With HSE06, we obtain for Co at an interstitial site (Co_i) in monoclinic HfO2 (charge +2, spin 1/2, about Ci symmetry, nucleus: O with 4 Hf at 2.17 to 2.23 Å, 3.1 Å from the atom with the most spin, mean of 2 alike) a ¹⁷O HFC principal value Aii (lowest in magnitude) of 0.15 MHz, a ¹⁷O A-tensor eigenvalue of intermediate magnitude of 0.24 MHz, a ¹⁷O principal hyperfine coupling constant (largest in magnitude) of -1.48 MHz and a core contribution to the ¹⁷O Fermi contact term of 0.16 MHz.
Calculations on a vacancy–C defect pair (Va_Al–C_Al) in α-Al2O3 in R-3c (charge +2, spin 2, about C1 symmetry, nucleus: O with 4 Al at 1.87 to 2.00 Å, 4.9 Å from the atom with the most spin) with HSE06 (remark: the ground state is unsure) yield a ¹⁷O HFC principal value Aii (lowest in magnitude) of -0.90 MHz, a ¹⁷O A-tensor eigenvalue of intermediate magnitude of -1.15 MHz, a ¹⁷O principal hyperfine coupling constant (largest in magnitude) of -20.0 MHz and a core contribution to the ¹⁷O Fermi contact term of 5.27 MHz.
Calculations on N at an interstitial site (N_i) in monoclinic ZrO2 in P21/c (charge +2, spin 1/2, about C1 symmetry, nucleus: O with 3 Zr at 2.04 to 2.15 Å, 2.56 Å from the atom with the most spin) with HSE06 yield a ¹⁷O HFC principal value Aii (lowest in magnitude) of -1.86 MHz, a ¹⁷O A-tensor eigenvalue of intermediate magnitude of -2.06 MHz, a ¹⁷O principal hyperfine coupling constant (largest in magnitude) of -7.28 MHz and a core contribution to the ¹⁷O Fermi contact term of 1.14 MHz.
With HSE06, we obtain for a F–Ge defect pair (F_i–Ge_Si) in quartz (SiO2) in P3221 (charge 0, spin 1/2, about C1 symmetry, nucleus: O with 2 Si at 1.61 Å, 2.75 Å from the atom with the most spin) (remark: HSE06, which gave the structure, may spread the hole too far) a ¹⁷O HFC principal value Aii (lowest in magnitude) of -3.39 MHz, a ¹⁷O A-tensor eigenvalue of intermediate magnitude of -3.46 MHz, a ¹⁷O principal hyperfine coupling constant (largest in magnitude) of -11.7 MHz and a core contribution to the ¹⁷O Fermi contact term of 1.93 MHz.
With HSE06, we obtain for interstitial O next to interstitial O in beta-Ga2O3 in C2/m (charge +1, spin 1/2, about C1 symmetry, nucleus: O with 1 O at 1.31 Å and 1 Ga at 2.02 Å, part of the defect and with the most spin) (remark: this charge is never the stable one) a ¹⁷O HFC principal value Aii (lowest in magnitude) of 45.5 MHz, a ¹⁷O A-tensor eigenvalue of intermediate magnitude of 48.9 MHz, a ¹⁷O principal hyperfine coupling constant (largest in magnitude) of -238 MHz and a core contribution to the ¹⁷O Fermi contact term of 78.7 MHz.
With HSE06, we obtain for Zn on Ga's site next to Zn on Ga's site in InGaZnO4 in P2/m (Ga and Zn ordered in rows, charge +1, spin 3/2, about Cs symmetry, nucleus: O with 1 Ga at 1.92 Å and 2 Zn at 2.04 to 2.07 Å, 3.48 Å from the atom with the most spin, mean of 2 alike) a ¹⁷O HFC principal value Aii (lowest in magnitude) of 20.8 MHz, a ¹⁷O A-tensor eigenvalue of intermediate magnitude of 21.0 MHz, a ¹⁷O principal hyperfine coupling constant (largest in magnitude) of -93.3 MHz and a core contribution to the ¹⁷O Fermi contact term of 32.9 MHz.
Calculations on a H–vacancy defect pair (H_i–Va_N) in sinoite (Si2N2O) (charge -1, spin 1/2, about C1 symmetry, nucleus: O with 2 Si at 1.62 to 1.66 Å, 1.66 Å from the atom with the most spin) with HSE06 (remark: this charge is never the stable one) yield a ¹⁷O HFC principal value Aii (lowest in magnitude) of -6.50 MHz, a ¹⁷O A-tensor eigenvalue of intermediate magnitude of -7.00 MHz, a ¹⁷O principal hyperfine coupling constant (largest in magnitude) of -15.6 MHz and a core contribution to the ¹⁷O Fermi contact term of 1.86 MHz.
Calculations on a vacancy–vacancy defect pair (Va_Zn–Va_O) in wurtzite ZnO in P63mc (charge +1, spin 1/2, about C1 symmetry, nucleus: O with 3 Zn at 1.88 to 1.90 Å, 3.48 Å from the atom with the most spin) with HSE06 yield a ¹⁷O HFC principal value Aii (lowest in magnitude) of 0.12 MHz, a ¹⁷O A-tensor eigenvalue of intermediate magnitude of 0.14 MHz, a ¹⁷O principal hyperfine coupling constant (largest in magnitude) of -9.70 MHz and a core contribution to the ¹⁷O Fermi contact term of 2.70 MHz.
Calculations on W substituting for Ti (W_Ti) in rutile TiO2 (charge +1, spin 1/2, about D2h symmetry, nucleus: O with 2 Ti at 1.96 to 2.00 Å and 1 W at 1.98 Å, 1.98 Å from the atom with the most spin, mean of 4 alike) with HSE06 yield a ¹⁷O HFC principal value Aii (lowest in magnitude) of 9.30 MHz, a ¹⁷O A-tensor eigenvalue of intermediate magnitude of -9.66 MHz, a ¹⁷O principal hyperfine coupling constant (largest in magnitude) of 9.99 MHz and a core contribution to the ¹⁷O Fermi contact term of 2.39 MHz.
With HSE06, we obtain for a H–vacancy defect pair (H_i–Va_Mg) in MgO in Fm-3m (charge +1, spin 1, about Cs symmetry, nucleus: O with 5 Mg at 2.05 to 2.09 Å, 3.03 Å from the atom with the most spin, mean of 2 alike) (remark: HSE06, which gave the structure, may spread the hole too far) a ¹⁷O HFC principal value Aii (lowest in magnitude) of 1.53 MHz, a ¹⁷O A-tensor eigenvalue of intermediate magnitude of 3.59 MHz, a ¹⁷O principal hyperfine coupling constant (largest in magnitude) of -23.4 MHz and a core contribution to the ¹⁷O Fermi contact term of 8.07 MHz.